Simulation summary

compound & system & theory & remark & result \\
\hline
monolayer PtSe$_{2}$ on monolayer HfSe$_{2}$ (parallel, AbC AbC stacking) & site order bottom to top, uppercase = anion, coherently strained layers & optB86b-vdW & not checked against measurements & valence band maximum relative to the vacuum above -5.672 eV; conduction band minimum relative to the vacuum above -5.233 eV \\
5-layer stack of WSe2 in AbA BcB CaC AcA BaB stacking & atomic planes listed from the bottom, A/B/C for anions and a/b/c for cations & LDA & not checked against measurements & valence band maximum relative to the vacuum above -5.020 eV; conduction band minimum relative to the vacuum above -4.063 eV \\
5-layer stack of MoS2 in AbA CaC AbA BaB AbA stacking & atomic planes listed from the bottom, A/B/C for anions and a/b/c for cations & rev-vdW-DF2 with spin-orbit coupling & not checked against measurements & valence band maximum relative to the vacuum above (at Γ) -5.550 eV; share of the valence band maximum on layer 1 from the bottom 5 %; share of the valence band maximum on layer 2 from the bottom 23 %; share of the valence band maximum on layer 3 from the bottom 39 %; share of the valence band maximum on layer 4 from the bottom 27 %; share of the valence band maximum on layer 5 from the bottom 6 % \\
5-layer stack of BN in Ab Bc Cb Ac Cb stacking & atomic planes listed from the bottom, A/B/C for anions and a/b/c for cations & optB86b-vdW & not checked against measurements & valence band maximum relative to the vacuum above -5.869 eV; conduction band minimum relative to the vacuum above -1.751 eV \\
180°-twisted SnS$_{2}$ bilayer with AbC AcB stacking & ε$_{xx}$ = ε$_{yy}$ = -4%, atomic planes listed from the bottom, A/B/C for anions and a/b/c for cations & LDA & not checked against measurements & valence band maximum relative to the vacuum above -6.418 eV; conduction band minimum relative to the vacuum above -5.298 eV \\
2 QL α-In$_{2}$Se$_{3}$ film (AcBbA BcCaB from bottom to top, four-coordinate sides face to face) & out-of-plane pressure of 0.5 GPa, stacking labeled bottom to top, anions in uppercase & LDA & not checked against measurements; a layer's own planes slip at some shifts, so it may keep its form only by symmetry & valence band maximum relative to the vacuum above -6.489 eV; conduction band minimum relative to the vacuum above -6.012 eV \\
an antiparallel bilayer of SnSe2 on ZrSe2 in AbC AcB stacking & sites lettered from the bottom, anions in capitals, strained to a common lattice & optB86b-vdW & not checked against measurements & valence band maximum relative to the vacuum above -5.728 eV; conduction band minimum relative to the vacuum above -5.361 eV \\
3-layer stack of GaSe in AbbA BccB AbbA stacking & atomic planes listed from the bottom, A/B/C for anions and a/b/c for cations & HSE06 on r²SCAN+rVV10 geometries & not checked against measurements & valence band maximum relative to the vacuum above (at 0.12 of the way from Γ to M) -5.805 eV; share of the valence band maximum on layer 1 from the bottom 24 %; share of the valence band maximum on layer 2 from the bottom 51 %; share of the valence band maximum on layer 3 from the bottom 24 %; conduction band minimum relative to the vacuum above (at Γ) -3.566 eV; share of the conduction band minimum on layer 1 from the bottom 29 % \\
monolayer NbOCl$_{2}$ (NbOI$_{2}$ type) & under +4% biaxial strain, relaxed from a polar initial structure & LDA & not checked against measurements & valence band maximum relative to the vacuum above -5.987 eV; conduction band minimum relative to the vacuum above -5.098 eV \\
bilayer heterojunction with a PtSe$_{2}$ top layer and a polar CuInP$_{2}$Se$_{6}$ bottom layer & √3×√3 on 1×1, 30° twist, polar layer lattice-matched by strain, its polarization P directed away from PtSe$_{2}$, contact at its Cu-free surface & HSE06 on r²SCAN+rVV10 geometries & not checked against measurements & valence band maximum relative to the vacuum above (at Γ in the supercell's folded zone) -6.113 eV; share of the valence band maximum on layer 1 from the bottom 0.00 %; share of the valence band maximum on layer 2 from the bottom 100 %; conduction band minimum relative to the vacuum above (at Γ in the supercell's folded zone) -4.421 eV; share of the conduction band minimum on layer 1 from the bottom 98 %; share of the conduction band minimum on layer 2 from the bottom 2 % \\
an antiparallel bilayer of HfS2 in AbC AcB stacking & at -4% biaxial strain, sites lettered from the bottom, anions in capitals & r²SCAN+rVV10 & not checked against measurements & valence band maximum relative to the vacuum above (at Γ) -6.279 eV; share of the valence band maximum on layer 1 from the bottom 83 %; share of the valence band maximum on layer 2 from the bottom 17 %; conduction band minimum relative to the vacuum above (at M) -5.324 eV; share of the conduction band minimum on layer 1 from the bottom 1 %; share of the conduction band minimum on layer 2 from the bottom 99 % \\
4-layer WS$_{2}$ with AbA BcB AbA BcB stacking & atomic planes listed from the bottom, A/B/C for anions and a/b/c for cations & HSE06 on r²SCAN+rVV10 geometries & not checked against measurements & valence band maximum relative to the vacuum above (at Γ) -5.574 eV; share of the valence band maximum on layer 1 from the bottom 11 %; share of the valence band maximum on layer 2 from the bottom 42 %; share of the valence band maximum on layer 3 from the bottom 37 %; share of the valence band maximum on layer 4 from the bottom 10 %; conduction band minimum relative to the vacuum above (at K) -3.853 eV \\
monolayer HfSe$_{2}$ on monolayer ZrSe$_{2}$ in antiparallel AbC BaC stacking & site order bottom to top, uppercase = anion, coherently strained layers & optB86b-vdW & not checked against measurements & valence band maximum relative to the vacuum above -5.649 eV; conduction band minimum relative to the vacuum above -5.369 eV \\
PtS$_{2}$ (top)/GaS (bottom) bilayer with antiparallel alignment and AbbA CbA stacking & site order bottom to top, uppercase = anion, coherently strained layers & rev-vdW-DF2 with spin-orbit coupling & not checked against measurements & valence band maximum relative to the vacuum above (at 0.27 of the way from Γ to K) -6.163 eV; share of the valence band maximum on layer 1 from the bottom 37 %; share of the valence band maximum on layer 2 from the bottom 63 %; conduction band minimum relative to the vacuum above (at 0.46 of the way from Γ to M) -4.797 eV; share of the conduction band minimum on layer 1 from the bottom 4 %; share of the conduction band minimum on layer 2 from the bottom 96 % \\
single-layer ZrSe$_{2}$ stacked on polar single-layer In$_{2}$S$_{3}$ with the α-In$_{2}$Se$_{3}$ structure & 1×1 stacked on 1×1, lattice mismatch accommodated by straining the polar layer, polarized away from ZrSe$_{2}$ with its sixfold-coordinated side in contact & HSE06 on r²SCAN+rVV10 geometries & not checked against measurements & valence band maximum relative to the vacuum above (at Γ) -6.200 eV; share of the valence band maximum on layer 1 from the bottom 0.00 %; share of the valence band maximum on layer 2 from the bottom 100 %; conduction band minimum relative to the vacuum above (at Γ) -5.434 eV; share of the conduction band minimum on layer 1 from the bottom 98 %; share of the conduction band minimum on layer 2 from the bottom 2 % \\
monolayer SnS2 on a polar monolayer of CuInP2Se6 & √3×√3 on 1×1 cells, rotated by 30°, the polar layer strained to fit, the polar layer's dipole towards SnS2, which lies on its side with the Cu & rev-vdW-DF2 & not checked against measurements & valence band maximum relative to the vacuum above -5.752 eV; conduction band minimum relative to the vacuum above -5.409 eV \\
antiparallel bilayer of boron phosphide on WS2 in AbA Cb stacking & site order bottom to top, uppercase = anion, coherently strained layers & r²SCAN+rVV10 & not checked against measurements & valence band maximum relative to the vacuum above (at K) -5.308 eV; share of the valence band maximum on layer 1 from the bottom 16 %; share of the valence band maximum on layer 2 from the bottom 84 %; conduction band minimum relative to the vacuum above (at K) -4.252 eV; share of the conduction band minimum on layer 1 from the bottom 2 %; share of the conduction band minimum on layer 2 from the bottom 98 % \\
bilayer of WSSe (S-W-Se from the bottom) on WSSe (Se-W-S from the bottom) in AbA CbC stacking & atomic planes listed from the bottom, A/B/C for anions and a/b/c for cations & LDA & not checked against measurements & valence band maximum relative to the vacuum above -4.714 eV; conduction band minimum relative to the vacuum above -3.671 eV \\
PtS$_{2}$/α-In$_{2}$Se$_{3}$ heterostructure (monolayer on polar monolayer) & √3×√3 polar layer rotated 30° and strained to the 2×2 PtS$_{2}$ lattice, octahedrally coordinated side toward the overlayer, polarization away from it & HSE06 on r²SCAN+rVV10 geometries & not checked against measurements & valence band maximum relative to the vacuum above (at 0.67 of the way from Γ to M in the supercell's folded zone) -6.858 eV; share of the valence band maximum on layer 1 from the bottom 34 %; share of the valence band maximum on layer 2 from the bottom 66 %; conduction band minimum relative to the vacuum above (at Γ in the supercell's folded zone) -5.464 eV; share of the conduction band minimum on layer 1 from the bottom 98 %; share of the conduction band minimum on layer 2 from the bottom 2 % \\
antiparallel bilayer of GaSe-type AlTe on InSe in AbbA BaaB stacking & site order bottom to top, uppercase = anion, coherently strained layers & optB86b-vdW & not checked against measurements & valence band maximum relative to the vacuum above -5.392 eV; conduction band minimum relative to the vacuum above -4.363 eV \\
a parallel bilayer of boron phosphide on MoS2 in AbA Ca stacking & sites lettered from the bottom, anions in capitals, strained to a common lattice & LDA & not checked against measurements & valence band maximum relative to the vacuum above -5.294 eV; conduction band minimum relative to the vacuum above -4.483 eV \\
bilayer heterojunction with a WS$_{2}$ top layer and a polar CuGaP$_{2}$Se$_{6}$ bottom layer & 2×2 on 1×1 supercell, polar layer strained to match, polarization pointing away from WS$_{2}$, which sits on the Cu-free side & r²SCAN+rVV10 & not checked against measurements & valence band maximum relative to the vacuum above (at 0.07 of the way from Γ to M in the supercell's folded zone) -5.919 eV; share of the valence band maximum on layer 1 from the bottom 7 %; share of the valence band maximum on layer 2 from the bottom 93 %; conduction band minimum relative to the vacuum above (at Γ in the supercell's folded zone) -4.758 eV; share of the conduction band minimum on layer 1 from the bottom 97 %; share of the conduction band minimum on layer 2 from the bottom 3 % \\
4-layer stack of H-MoTe2 in AbA CaC AcA CaC stacking & atomic planes listed from the bottom, A/B/C for anions and a/b/c for cations & HSE06 on r²SCAN+rVV10 geometries & not checked against measurements & valence band maximum relative to the vacuum above (at Γ) -5.136 eV; share of the valence band maximum on layer 1 from the bottom 10 %; share of the valence band maximum on layer 2 from the bottom 40 %; share of the valence band maximum on layer 3 from the bottom 40 %; share of the valence band maximum on layer 4 from the bottom 9 %; conduction band minimum relative to the vacuum above (at 0.60 of the way from Γ to K) -3.814 eV \\
bilayer heterojunction with a GaS top layer and a polar CuInP$_{2}$S$_{6}$ bottom layer & √3×√3 on 1×1, 30° twist, polar layer lattice-matched by strain, its polarization P directed toward GaS, contact at its Cu-side surface & optB86b-vdW & not checked against measurements & valence band maximum relative to the vacuum above -6.043 eV; conduction band minimum relative to the vacuum above -4.509 eV \\